Crystal	Case	Theory	Remark	Result
bare monoclinic HfO2(-111)	Cl atom (in CH3Cl2Si; bonded to Si, and to Hf of the surface; one of 2 alike) of reacted SiMeCl3 (split into CH3Cl2Si (on Hf and O) and Cl (on Hf)), coverage 0.76 per nm²	r²SCAN ΔSCF on r²SCAN+rVV10 geometries	not checked against measurements; other products may be lower	core-level Cl 2p3/2 binding-energy shift (relative to Cl bonded to Si in gaseous SiMeCl3) -0.70 eV; initial-state part of the Cl 2p3/2 shift (relative to Cl bonded to Si in gaseous SiMeCl3) 0.63 eV; final-state (screening) part of the Cl 2p3/2 shift (relative to Cl bonded to Si in gaseous SiMeCl3) -1.33 eV
clean (110) surface of molybdenum	Cl atom (in Cl3Ta; bonded to Ta, and to Mo of the surface) of reacted TaCl5 (split into Cl3Ta (on Mo) and 2 × Cl (on Mo)), surface coverage 0.89 nm⁻²	r²SCAN ΔSCF on r²SCAN+rVV10 geometries	not checked against measurements; other products may be lower	ΔE_B(Cl 2p3/2) + Φ(adsorbate-free surface), relative to the average over 5 Cl bonded to Ta in gaseous TaCl5 -1.98 eV; initial-state part of the Cl 2p3/2 shift (relative to Cl bonded to Ta in gaseous TaCl5, a mean over 5 such atoms, after adding the adsorbate-free surface's work function) 0.41 eV; final-state (screening) part of the Cl 2p3/2 shift (relative to Cl bonded to Ta in gaseous TaCl5, a mean over 5 such atoms, after adding the adsorbate-free surface's work function) -2.39 eV
clean (111) surface of iridium	Cl atom (in Cl2MoO; bonded to Mo) of the adsorbed product of the step MoO2Cl2 → MoOCl2* + O*, surface coverage 0.98 nm⁻²	RPBE ΔSCF on r²SCAN+rVV10 geometries	not checked against measurements; the product may have lower forms	Cl 2p3/2 BE shift (after adding the work function of the surface without adsorbates, reference: Cl attached to Mo in MoO2Cl2 vapor) -2.84 eV
AlN(10-10), with one F on each top Al and one H on each top N	Cl atom (in ClH2Si; bonded to Si) of reacted SiH2Cl2 (split into ClFH2Si (with F from the slab, with no bond to the surface) and Cl (on Al)), surface coverage 1.08 nm⁻²	r²SCAN ΔSCF on r²SCAN+rVV10 geometries	not checked against measurements; other products may be lower	Cl 2p3/2 binding energy minus that of Cl bonded to Si in gaseous SiH2Cl2 -0.17 eV; initial-state contribution to the Cl 2p3/2 core-level shift relative to Cl bonded to Si in gas-phase SiH2Cl2 0.74 eV; final-state relaxation contribution to the Cl 2p3/2 chemical shift from chlorine bonded to silicon in the free SiH2Cl2 molecule -0.91 eV
distorted cubic TaN(100) without adsorbates	Cl atom (bonded to Ta of the surface) of the adsorbed product of the step MoO2Cl2 → MoO2Cl* + Cl*, surface coverage 0.65 nm⁻²	r²SCAN ΔSCF on r²SCAN+rVV10 geometries	not checked against measurements; the thin slab distorts; the surface is metastable, as it has a lower form; the program warned about the relaxation's electronic state; the slab is probably too thin, so it may be 0.4 eV off; the product may have lower forms	Cl 2p3/2 BE shift (after adding the work function of the surface without adsorbates, reference: Cl attached to Mo in MoO2Cl2 vapor) -5.02 eV; Cl 2p3/2 BE shift, initial-state part (adsorbate-free surface WF added, reference: Cl bonded to Mo in gas-phase MoO2Cl2) -2.79 eV; Cl 2p3/2 BE shift due to final-state effects, referenced to Cl bound to Mo in MoO2Cl2 vapor (WF of the adsorbate-free surface added to the BE) -2.23 eV
clean (111) surface of copper	Cl atom (in Cl4W; bonded to W, and to 2 Cu of the surface) of the adsorbed product of the step WCl5 → WCl4* + Cl*, surface coverage 1.14 nm⁻²	PBEsol ΔSCF on r²SCAN+rVV10 geometries	not checked against measurements; may be in another magnetic state; the product may have lower forms	Cl 2p3/2 BE shift (after adding the work function of the surface without adsorbates, reference: Cl attached to H in HCl vapor) -3.89 eV
hydroxylated α-Al2O3(0001) (15.3 bridging OH/nm²)	Cl atom (bonded to Al; accepting an H bond from O; Cl-Al 2.15 Å; one of 2 alike) of intact adsorbed Al2Cl6, surface coverage 0.73 nm⁻²	HSE06 ΔSCF on r²SCAN+rVV10 geometries	not checked against measurements; partly dissociated, with a bond stretched by over 18%	Cl 2p3/2 binding energy minus that of Cl bonded to Al in gaseous Al2Cl6 -3.46 eV
clean m-ZrO2(-111)	Cl atom (in Cl3Ti; bonded to Ti, and to 2 Zr of the surface) of the adsorbed product of the step TiCl3* → TiCl2* + Cl* (earlier: TiCl4 dissociates at its bond to Cl), surface coverage 0.75 nm⁻²	PBEsol ΔSCF on r²SCAN+rVV10 geometries	not checked against measurements; the product may have lower forms	Cl 2p3/2 binding energy minus that of Cl bonded to Ti in gaseous TiCl4 -2.47 eV
clean (111) surface of aluminum	Cl atom (in Cl3Ti; bonded to Ti, and to Al of the surface; one of 2 alike) of the adsorbed product of the step TiCl4 → TiCl3* + Cl*, surface coverage 0.91 nm⁻²	PBEsol ΔSCF on r²SCAN+rVV10 geometries	not checked against measurements; the product may have lower forms	Cl 2p3/2 BE shift (after adding the work function of the surface without adsorbates, reference: Cl attached to Ti in TiCl4 vapor) -2.92 eV
CoSi2(111) (bare, Si-Co-Si termination)	Cl atom (bonded to Mo) of intact adsorbed MoCl5, surface coverage 0.91 nm⁻²	RPBE ΔSCF on r²SCAN+rVV10 geometries	not checked against measurements; at best metastable, as a reacted form is lower; a charge-transfer final state, so the main line may lie higher	Cl 2p3/2 BE shift (after adding the work function of the surface without adsorbates, reference: Cl attached to H in HCl vapor) -5.02 eV
bare 4H-SiC(11-20)	Cl atom (bonded to Hf; Cl-Hf 2.32 Å) of intact adsorbed HfCl4, coverage 0.93 per nm²	r²SCAN ΔSCF on r²SCAN+rVV10 geometries	not checked against measurements	Cl 2p3/2 binding energy minus that of Cl bonded to Hf in gaseous HfCl4 -1.35 eV; initial-state contribution to the Cl 2p3/2 core-level shift relative to Cl bonded to Hf in gas-phase HfCl4 0.25 eV; final-state relaxation contribution to the Cl 2p3/2 chemical shift from chlorine bonded to hafnium in the free HfCl4 molecule -1.60 eV
Ge(100)-(2×1), with one H on each dimer atom	Cl atom (in Cl2MoO2; bonded to Mo; one of 2 alike) of reacted MoO2Cl2 (inserted into a surface Ge-Ge bond), coverage 0.78 per nm²	PBEsol ΔSCF on r²SCAN+rVV10 geometries	not checked against measurements; other products may be lower; less sure, as electrons probably drifted into a level that the hole pulls down	Cl 2p3/2 binding energy minus that of Cl bonded to Mo in gaseous MoO2Cl2 -3.68 eV
clean (110) surface of tantalum	Cl atom (bonded to 4 Ta of the surface; one of 2 alike) of the adsorbed product of the step TiCl3* → TiCl2* + Cl* (earlier: TiCl4 dissociates at its bond to Cl), surface coverage 0.81 nm⁻²	RPBE ΔSCF on r²SCAN+rVV10 geometries	not checked against measurements; may be in another magnetic state; the product may have lower forms	Cl 2p3/2 BE shift (after adding the work function of the surface without adsorbates, reference: Cl attached to Ti in TiCl4 vapor) -1.35 eV
a-Ta2O5 functionalized with OH at 4.7 groups/nm²	Cl atom (in Cl3Si; bonded to Si; one of 3 alike) of reacted SiCl4 (split into Cl3Si (on O) and Cl (with no bond to the surface)), surface coverage 0.79 nm⁻²	r²SCAN ΔSCF on r²SCAN+rVV10 geometries	not checked against measurements; one small patch, and a learned potential made the glass; the surface is metastable, as it has a lower form; other products may be lower	Cl 2p3/2 binding energy minus that of Cl bonded to Si in gaseous SiCl4 -2.44 eV; initial-state contribution to the Cl 2p3/2 core-level shift relative to Cl bonded to Si in gas-phase SiCl4 -1.36 eV; final-state relaxation contribution to the Cl 2p3/2 chemical shift from chlorine bonded to silicon in the free SiCl4 molecule -1.08 eV
clean (110) surface of tungsten	Cl atom (bonded to 3 W of the surface; one of 3 alike) of reacted InCl3 (split into In (on W) and 3 × Cl (on W)), surface coverage 0.88 nm⁻²	PBEsol ΔSCF on r²SCAN+rVV10 geometries	not checked against measurements; other products may be lower	Cl 2p3/2 BE shift (after adding the work function of the surface without adsorbates, reference: Cl attached to In in InCl3 vapor) -1.38 eV
bare β-Ga2O3(010)	Cl atom (in Cl3Zr; bonded to Zr, and to Ga of the surface; one of 2 alike) of reacted ZrCl4 (split into Cl3Zr (on Ga and O) and Cl (on Ga)), coverage 0.73 per nm²	r²SCAN ΔSCF on r²SCAN+rVV10 geometries	not checked against measurements; the surface is metastable, as it has a lower form; other products may be lower	Cl 2p3/2 binding energy minus that of Cl bonded to Zr in gaseous ZrCl4 -1.33 eV; initial-state contribution to the Cl 2p3/2 core-level shift relative to Cl bonded to Zr in gas-phase ZrCl4 -0.23 eV; final-state relaxation contribution to the Cl 2p3/2 chemical shift from chlorine bonded to zirconium in the free ZrCl4 molecule -1.10 eV